Relaxed structures from a DFT study of these cases:
- the reaction Al(CH3COO)2* + F* + CH3COOH(g) → Al(CH3COO)3* + HF(g) at a top Al atom (originally bonded to 6 F) on α-AlF3(01-12) at its sixfold site
- the reaction Al(CH3COO)3* → Al vacancy + Al(CH3COO)3(g) at a top Al atom (originally bonded to 6 F) on α-AlF3(01-12) at its sixfold site
- the reaction Al* + 3 F* → Al vacancy + AlF3(g) at a top Al atom (originally bonded to 6 F) on α-AlF3(01-12) at its sixfold site
- the reaction Al* + 3 F* + 3 CH3COOH(g) → Al vacancy + Al(CH3COO)3(g) + 3 HF(g) at a top Al atom (originally bonded to 6 F) on α-AlF3(01-12) at its sixfold site
- the vacancy left by removing a top Al atom (originally bonded to 6 F) and 3 F on α-AlF3(01-12) at its sixfold site
- the etch reaction AlF3(s) + 3 CH3COOH(g) → Al(CH3COO)3(g) + 3 HF(g) of bulk AlF3 (R-3c)
- a top Al atom (originally bonded to 6 F) carrying 2 CH3COO (the surface has 2 F fewer) on α-AlF3(01-12) at its sixfold site
- a top Al atom (originally bonded to 6 F) carrying 3 CH3COO (the surface has 3 F fewer) on α-AlF3(01-12) at its sixfold site

They can include metastable forms and reference structures, such as a clean host or a free molecule. Learned potentials proposed many of the starting structures, and made any amorphous part.

A slab (Al48C6F141H9O6), relaxed in r2SCAN+rVV10 with the first 56 atoms held:
210
Lattice="13.872 0 0 0.5614 13.8607 0 0 0 30" pbc="T T F"
F 6.68 0.451 6
F 13.616 0.451 6.001
F 3.353 3.916 6
F 10.285 3.914 6.001
F 6.958 7.379 6.001
F 13.898 7.383 6
F 3.633 10.847 6
F 10.57 10.849 6
F 1.965 0.369 7.363
F 8.901 0.369 7.363
F 3.991 1.794 7.396
F 10.927 1.794 7.397
F 5.574 3.834 7.363
F 12.509 3.834 7.362
F 0.663 5.26 7.395
F 7.6 5.259 7.396
F 2.246 7.3 7.363
F 9.181 7.299 7.362
F 4.272 8.725 7.396
F 11.207 8.725 7.395
F 5.854 10.765 7.363
F 12.791 10.765 7.363
F 0.944 12.19 7.396
F 7.88 12.19 7.396
Al 0.153 0.141 7.579
Al 7.089 0.141 7.579
Al 3.762 3.606 7.579
Al 10.697 3.606 7.58
Al 0.434 7.072 7.579
Al 7.37 7.071 7.579
Al 4.042 10.536 7.579
Al 10.978 10.537 7.579
Al 3.605 0.18 7.966
Al 10.541 0.18 7.967
Al 0.277 3.646 7.966
Al 7.214 3.645 7.967
Al 3.886 7.111 7.966
Al 10.822 7.111 7.965
Al 0.559 10.576 7.966
Al 7.494 10.576 7.966
F 6.93 1.913 8.076
F 13.866 1.913 8.076
F 2.002 3.298 8.083
F 8.938 3.297 8.086
F 3.603 5.378 8.076
F 10.539 5.378 8.075
F 5.611 6.763 8.085
F 12.546 6.763 8.082
F 7.211 8.843 8.075
F 14.147 8.843 8.077
F 2.283 10.227 8.084
F 9.219 10.228 8.083
F 3.883 12.308 8.076
F 10.819 12.308 8.077
F 5.891 13.693 8.084
F 12.827 13.693 8.084
F 4.146 3.344 9.42
F 11.079 3.318 9.419
F 0.813 6.8 9.414
F 7.746 6.804 9.413
F 4.417 10.269 9.414
F 11.341 10.278 9.445
F 1.081 13.752 9.45
F 8.028 13.757 9.452
F 3.3 0.612 9.615
F 10.268 0.583 9.636
F 6.891 4.058 9.612
F 13.825 4.063 9.61
F 3.563 7.541 9.611
F 10.502 7.537 9.611
F 7.189 11.005 9.608
F 14.113 11.005 9.61
F 2.128 4.073 10.844
F 5.471 0.616 10.894
F 12.402 0.592 10.948
F 0.662 2.016 10.932
F 7.609 2.016 10.945
F 9.066 4.046 10.85
F 4.272 5.495 10.877
F 11.2 5.466 10.856
F 5.728 7.543 10.873
F 12.666 7.525 10.865
F 0.957 8.942 10.852
F 7.881 8.944 10.86
F 2.412 11.003 10.863
F 9.351 10.981 10.937
F 4.561 12.419 10.869
F 11.519 12.398 10.932
Al 10.814 3.723 11.126
Al 3.877 3.752 11.132
Al 0.548 7.213 11.124
Al 7.482 7.214 11.124
Al 4.156 10.683 11.127
Al 0.283 0.269 11.195
Al 7.217 0.271 11.205
Al 11.106 10.66 11.184
Al 3.761 0.292 11.348
Al 0.416 3.758 11.333
Al 7.347 3.753 11.338
Al 4.014 7.224 11.344
Al 10.954 7.193 11.338
Al 0.701 10.669 11.333
Al 7.617 10.673 11.334
Al 10.698 0.255 11.401
F 3.491 2.058 11.612
F 5.593 3.44 11.619
F 12.532 3.429 11.612
F 7.091 5.522 11.581
F 14.026 5.522 11.591
F 2.261 6.891 11.612
F 9.198 6.88 11.6
F 3.755 8.985 11.609
F 10.712 8.952 11.635
F 5.86 10.341 11.578
F 12.831 10.315 11.603
F 7.372 12.422 11.604
F 14.325 12.42 11.619
F 2.568 13.816 11.621
F 9.516 13.789 11.625
F 10.448 2.022 11.653
F 6.934 0.655 12.945
F 3.559 4.237 12.865
F 10.482 4.191 12.858
F 7.174 7.665 12.866
F 14.103 7.689 12.861
F 10.856 11.13 12.931
F 3.873 11.155 12.874
F 13.846 0.687 12.954
F 0.847 3.56 13.036
F 7.757 3.586 13.049
F 11.344 6.843 13.046
F 1.127 10.363 13.04
F 7.894 10.358 13.049
F 4.184 0.02 13.05
F 4.393 6.964 13.069
F 11.705 13.828 13.177
F 9.101 0.702 14.198
F 2.217 0.729 14.304
F 12.648 4.171 14.326
F 11.576 8.963 14.266
F 12.965 11.1 14.286
F 1.219 12.541 14.299
F 4.313 2.208 14.407
F 5.712 4.224 14.431
F 0.965 5.657 14.415
F 2.382 7.632 14.431
F 9.335 7.575 14.376
F 4.524 9.11 14.402
F 8.177 12.494 14.36
F 11.235 2.159 14.529
Al 3.973 3.928 14.512
Al 10.92 3.901 14.495
F 7.883 5.641 14.496
Al 0.642 7.39 14.51
Al 7.586 7.374 14.515
Al 4.242 10.851 14.533
Al 0.525 0.44 14.615
Al 11.269 10.66 14.584
F 5.99 11.049 14.574
Al 7.375 0.387 14.685
Al 0.821 10.835 14.835
Al 3.931 0.442 14.879
Al 10.71 0.428 14.939
F 7.108 2.151 14.933
Al 0.547 3.918 14.852
Al 7.468 3.89 14.869
Al 11.103 7.304 14.863
Al 4.15 7.367 14.901
F 9.534 10.338 14.853
Al 7.791 10.788 14.868
F 0.212 2.163 14.954
F 5.674 0.072 15.088
F 2.35 3.595 15.102
F 9.29 3.558 15.076
F 10.774 5.52 15.146
F 3.812 5.575 15.128
F 5.947 7.04 15.076
F 12.908 6.998 15.098
F 0.483 9.036 15.115
F 2.612 10.519 15.112
F 4.089 12.503 15.107
F 7.434 8.989 15.156
O 12.523 0.164 15.511
O 10.911 12.473 15.483
O 7.952 0.365 16.449
F 0.184 4.281 16.444
F 10.804 7.744 16.442
F 0.465 11.277 16.418
O 0.585 0.162 16.462
F 3.617 0.864 16.462
O 10.065 1.099 16.542
F 7.245 4.18 16.51
F 3.887 7.783 16.494
O 11.441 10.627 16.46
F 7.718 11.177 16.502
C 13.226 0.074 16.624
C 10.966 11.768 16.608
C 8.872 1.022 17.005
H 9.266 11.998 17.729
C 10.343 12.145 17.891
H 8.094 2.696 17.956
C 13.209 13.759 17.967
H 11.722 0.454 18.072
H 13.034 12.69 18.106
H 10.519 13.168 18.194
C 8.565 1.752 18.26
H 13.386 0.215 18.699
H 10.684 11.448 18.652
H 7.833 1.201 18.847
H 9.463 1.977 18.831

A slab (Al48C6F141H9O6), relaxed in r2SCAN+rVV10 with the first 56 atoms held:
210
Lattice="13.872 0 0 0.5614 13.8607 0 0 0 30" pbc="T T F"
F 6.68 0.451 6
F 13.616 0.451 6.001
F 3.353 3.916 6
F 10.285 3.914 6.001
F 6.958 7.379 6.001
F 13.898 7.383 6
F 3.633 10.847 6
F 10.57 10.849 6
F 1.965 0.369 7.363
F 8.901 0.369 7.363
F 3.991 1.794 7.396
F 10.927 1.794 7.397
F 5.574 3.834 7.363
F 12.509 3.834 7.362
F 0.663 5.26 7.395
F 7.6 5.259 7.396
F 2.246 7.3 7.363
F 9.181 7.299 7.362
F 4.272 8.725 7.396
F 11.207 8.725 7.395
F 5.854 10.765 7.363
F 12.791 10.765 7.363
F 0.944 12.19 7.396
F 7.88 12.19 7.396
Al 0.153 0.141 7.579
Al 7.089 0.141 7.579
Al 3.762 3.606 7.579
Al 10.697 3.606 7.58
Al 0.434 7.072 7.579
Al 7.37 7.071 7.579
Al 4.042 10.536 7.579
Al 10.978 10.537 7.579
Al 3.605 0.18 7.966
Al 10.541 0.18 7.967
Al 0.277 3.646 7.966
Al 7.214 3.645 7.967
Al 3.886 7.111 7.966
Al 10.822 7.111 7.965
Al 0.559 10.576 7.966
Al 7.494 10.576 7.966
F 6.93 1.913 8.076
F 13.866 1.913 8.076
F 2.002 3.298 8.083
F 8.938 3.297 8.086
F 3.603 5.378 8.076
F 10.539 5.378 8.075
F 5.611 6.763 8.085
F 12.546 6.763 8.082
F 7.211 8.843 8.075
F 14.147 8.843 8.077
F 2.283 10.227 8.084
F 9.219 10.228 8.083
F 3.883 12.308 8.076
F 10.819 12.308 8.077
F 5.891 13.693 8.084
F 12.827 13.693 8.084
F 4.142 3.339 9.417
F 0.809 6.81 9.419
F 7.746 6.79 9.413
F 4.41 10.264 9.415
F 11.351 10.268 9.424
F 8.029 13.745 9.447
F 1.092 13.75 9.446
F 11.06 3.357 9.458
F 3.311 0.603 9.62
F 10.257 0.604 9.621
F 6.933 4.058 9.621
F 13.855 4.062 9.615
F 3.561 7.536 9.612
F 10.503 7.54 9.614
F 7.155 11.007 9.599
F 14.087 11.001 9.609
F 7.859 8.932 10.83
F 5.48 0.599 10.906
F 12.418 0.602 10.921
F 0.7 2.014 10.933
F 7.626 2.003 10.924
F 2.149 4.079 10.869
F 4.273 5.487 10.887
F 11.213 5.495 10.905
F 5.723 7.527 10.87
F 12.662 7.55 10.873
F 0.927 8.953 10.876
F 2.385 10.986 10.859
F 9.331 10.99 10.857
F 4.558 12.403 10.871
F 11.507 12.404 10.872
F 9.079 4.055 10.969
Al 3.889 3.737 11.136
Al 0.539 7.212 11.131
Al 7.478 7.195 11.122
Al 4.14 10.674 11.123
Al 11.077 10.681 11.136
Al 0.297 0.278 11.189
Al 7.229 0.265 11.198
Al 10.842 3.744 11.21
Al 0.437 3.756 11.35
Al 4.011 7.214 11.345
Al 10.949 7.221 11.35
Al 0.667 10.68 11.331
Al 7.609 10.658 11.305
Al 3.769 0.276 11.356
Al 10.706 0.27 11.354
Al 7.354 3.732 11.36
F 3.497 2.038 11.621
F 10.451 2.018 11.644
F 5.597 3.408 11.577
F 12.572 3.406 11.605
F 7.092 5.504 11.601
F 14.028 5.523 11.595
F 2.257 6.897 11.611
F 9.195 6.899 11.61
F 3.755 8.978 11.606
F 10.686 8.994 11.617
F 5.854 10.34 11.591
F 12.784 10.361 11.627
F 7.38 12.41 11.603
F 14.317 12.432 11.611
F 2.579 13.797 11.624
F 9.525 13.777 11.61
F 6.964 0.684 12.944
F 3.648 4.207 12.884
F 10.637 4.222 12.933
F 7.16 7.646 12.859
F 14.106 7.677 12.872
F 3.783 11.135 12.857
F 10.732 11.197 12.895
F 13.884 0.683 12.952
F 0.897 3.57 13.048
F 8.009 10.274 12.996
F 7.613 3.485 13.09
F 4.385 6.98 13.075
F 11.345 7.02 13.074
F 1.006 10.388 13.063
F 11.73 13.747 13.087
F 4.77 13.824 13.056
F 11.381 2.136 14.15
F 9.159 0.758 14.158
F 5.954 11.028 14.249
F 8.159 12.424 14.153
F 2.253 0.655 14.346
F 1.207 12.519 14.314
F 4.352 2.139 14.359
F 12.76 4.247 14.364
F 9.3 7.602 14.424
F 2.375 7.661 14.446
F 11.469 9.153 14.443
Al 4.016 3.867 14.538
F 7.854 5.597 14.477
F 0.998 5.675 14.475
Al 7.564 7.322 14.506
Al 0.636 7.392 14.524
F 4.513 9.099 14.478
Al 4.214 10.831 14.498
Al 11.107 10.875 14.545
F 12.824 11.208 14.465
Al 7.461 0.313 14.636
Al 0.548 0.433 14.623
Al 11.046 3.88 14.661
F 5.747 4.101 14.676
Al 7.677 10.757 14.747
Al 10.834 0.563 14.768
Al 3.998 0.397 14.883
F 9.307 3.488 14.862
Al 7.549 3.798 14.935
Al 0.594 3.914 14.887
Al 4.133 7.334 14.919
Al 11.075 7.359 14.904
Al 0.787 10.836 14.855
F 0.25 2.149 14.969
F 5.762 0.014 15.095
F 2.4 3.536 15.097
F 3.818 5.543 15.087
F 10.761 5.599 15.09
F 5.932 7.013 15.091
F 12.887 7.065 15.108
F 7.387 8.979 15.083
F 0.452 9.054 15.104
F 9.485 10.45 15.078
F 2.583 10.523 15.093
F 7.25 2.004 15.163
F 4.161 12.452 15.151
O 12.565 0.088 15.389
O 10.752 12.595 15.429
F 7.357 11.185 16.338
O 8.855 13.501 16.256
O 10.436 1.293 16.419
O 11.248 3.378 16.429
C 9.802 12.724 16.385
O 0.543 0.112 16.483
F 3.706 0.849 16.461
F 0.353 4.241 16.506
F 3.863 7.704 16.522
F 10.796 7.825 16.488
F 14.323 11.22 16.458
F 7.507 4.15 16.575
C 13.743 13.825 16.554
C 10.674 2.412 16.991
H 10.866 11.332 17.641
C 9.943 11.907 17.613
H 9.07 11.251 17.657
C 13.084 13.533 17.841
H 12.006 13.553 17.782
H 13.444 12.549 18.146
H 9.211 3.074 18.301
C 10.193 2.593 18.386
H 9.877 12.569 18.478
H 12.88 0.397 18.574
H 10.07 1.644 18.902
H 10.848 3.27 18.928

A slab (Al48C6F141H9O6), relaxed in r2SCAN+rVV10 with the first 56 atoms held:
210
Lattice="13.872 0 0 0.5614 13.8607 0 0 0 30" pbc="T T F"
F 6.68 0.451 6
F 13.616 0.451 6.001
F 3.353 3.916 6
F 10.285 3.914 6.001
F 6.958 7.379 6.001
F 13.898 7.383 6
F 3.633 10.847 6
F 10.57 10.849 6
F 1.965 0.369 7.363
F 8.901 0.369 7.363
F 3.991 1.794 7.396
F 10.927 1.794 7.397
F 5.574 3.834 7.363
F 12.509 3.834 7.362
F 0.663 5.26 7.395
F 7.6 5.259 7.396
F 2.246 7.3 7.363
F 9.181 7.299 7.362
F 4.272 8.725 7.396
F 11.207 8.725 7.395
F 5.854 10.765 7.363
F 12.791 10.765 7.363
F 0.944 12.19 7.396
F 7.88 12.19 7.396
Al 0.153 0.141 7.579
Al 7.089 0.141 7.579
Al 3.762 3.606 7.579
Al 10.697 3.606 7.58
Al 0.434 7.072 7.579
Al 7.37 7.071 7.579
Al 4.042 10.536 7.579
Al 10.978 10.537 7.579
Al 3.605 0.18 7.966
Al 10.541 0.18 7.967
Al 0.277 3.646 7.966
Al 7.214 3.645 7.967
Al 3.886 7.111 7.966
Al 10.822 7.111 7.965
Al 0.559 10.576 7.966
Al 7.494 10.576 7.966
F 6.93 1.913 8.076
F 13.866 1.913 8.076
F 2.002 3.298 8.083
F 8.938 3.297 8.086
F 3.603 5.378 8.076
F 10.539 5.378 8.075
F 5.611 6.763 8.085
F 12.546 6.763 8.082
F 7.211 8.843 8.075
F 14.147 8.843 8.077
F 2.283 10.227 8.084
F 9.219 10.228 8.083
F 3.883 12.308 8.076
F 10.819 12.308 8.077
F 5.891 13.693 8.084
F 12.827 13.693 8.084
F 4.144 3.343 9.417
F 11.055 3.321 9.447
F 0.822 6.807 9.414
F 7.75 6.799 9.405
F 4.412 10.27 9.423
F 11.342 10.289 9.436
F 1.073 13.754 9.459
F 8.018 13.757 9.457
F 3.301 0.608 9.617
F 10.272 0.56 9.644
F 6.918 4.073 9.616
F 13.843 4.061 9.614
F 3.566 7.548 9.611
F 10.473 7.545 9.582
F 7.18 11.016 9.606
F 14.123 10.999 9.615
F 11.205 5.455 10.785
F 12.672 7.534 10.848
F 7.887 8.955 10.833
F 5.463 0.615 10.909
F 0.677 2.011 10.942
F 7.609 2.026 10.921
F 2.138 4.08 10.853
F 9.073 4.067 10.941
F 4.281 5.498 10.87
F 5.738 7.553 10.857
F 0.956 8.946 10.888
F 2.397 10.983 10.915
F 9.351 11.014 10.922
F 4.557 12.414 10.871
F 12.397 0.588 10.976
F 11.499 12.388 10.985
Al 3.882 3.75 11.131
Al 0.557 7.207 11.122
Al 7.488 7.217 11.106
Al 4.16 10.682 11.134
Al 0.277 0.273 11.209
Al 7.212 0.289 11.214
Al 10.828 3.729 11.197
Al 11.088 10.653 11.178
Al 0.427 3.753 11.345
Al 4.029 7.222 11.339
Al 10.951 7.166 11.257
Al 7.627 10.685 11.323
Al 3.753 0.29 11.355
Al 10.683 0.263 11.423
Al 7.349 3.757 11.351
Al 0.676 10.673 11.352
F 10.651 8.93 11.534
F 3.486 2.056 11.617
F 5.591 3.435 11.597
F 12.559 3.418 11.611
F 7.081 5.534 11.593
F 14.034 5.524 11.592
F 2.277 6.892 11.613
F 9.2 6.869 11.581
F 3.774 8.983 11.618
F 5.877 10.347 11.602
F 12.806 10.311 11.582
F 7.365 12.431 11.618
F 14.316 12.421 11.63
F 2.565 13.805 11.624
F 9.496 13.799 11.635
F 10.434 2.026 11.654
F 7.209 7.717 12.84
F 3.6 4.243 12.867
F 10.612 4.24 12.933
F 11.364 6.701 12.923
F 14.134 7.669 12.868
F 3.85 11.157 12.869
F 6.934 0.731 12.952
F 13.869 0.682 12.976
F 0.884 3.562 13.046
F 8.037 10.342 13.027
F 10.86 11.006 12.988
F 4.163 0.001 13.061
F 7.675 3.543 13.069
F 4.446 6.976 13.061
F 0.938 10.387 13.116
F 11.637 13.802 13.178
F 11.83 8.836 13.644
F 9.096 0.942 14.209
F 11.346 2.199 14.228
F 8.201 12.527 14.218
F 12.753 4.317 14.33
F 2.195 0.641 14.376
F 4.317 2.189 14.375
F 1.062 5.679 14.426
F 7.94 5.694 14.4
F 2.45 7.681 14.392
F 9.44 7.681 14.36
F 4.585 9.122 14.436
F 6.022 11.067 14.36
F 1.092 12.506 14.373
Al 4.007 3.917 14.515
F 5.741 4.203 14.513
Al 0.729 7.386 14.5
Al 7.639 7.401 14.472
Al 11.232 10.21 14.535
Al 4.275 10.855 14.51
Al 11.244 7.354 14.593
Al 0.479 0.448 14.664
Al 7.415 0.438 14.68
Al 11.041 3.944 14.67
Al 7.787 10.86 14.785
F 12.748 10.982 14.794
Al 3.952 0.433 14.891
Al 10.729 0.641 14.9
F 9.298 3.626 14.933
Al 0.59 3.937 14.871
Al 7.525 3.903 14.892
Al 4.206 7.366 14.895
Al 0.828 10.807 14.94
F 0.232 2.183 15
F 5.707 0.083 15.072
F 7.141 2.157 15.129
F 2.394 3.585 15.101
F 3.846 5.585 15.101
F 12.95 7.028 15.077
F 6.011 7.079 15.073
F 7.536 9.027 15.103
F 2.631 10.514 15.056
F 9.618 10.537 15.054
F 10.801 5.746 15.162
F 0.524 9 15.168
F 4.157 12.473 15.156
O 12.507 0.147 15.428
F 11.179 8.777 15.783
O 10.624 12.991 15.791
F 7.538 11.205 16.401
O 8.62 13.823 16.354
O 0.484 0.111 16.521
F 3.657 0.875 16.47
O 10.442 1.536 16.545
O 11.301 3.596 16.452
F 0.329 4.346 16.471
F 7.388 4.362 16.5
F 3.914 7.761 16.489
F 0.627 11.164 16.563
C 9.624 13.109 16.599
C 13.684 13.808 16.582
C 10.76 2.643 17.077
H 12.644 12.37 17.655
H 10.274 11.489 17.832
C 13.001 13.388 17.816
C 9.677 12.396 17.905
H 11.583 0.163 18.019
H 8.672 12.171 18.243
C 10.447 2.856 18.517
H 9.547 3.477 18.552
H 10.157 13.062 18.628
H 13.717 13.393 18.632
H 10.242 1.923 19.034
H 11.252 3.412 18.995
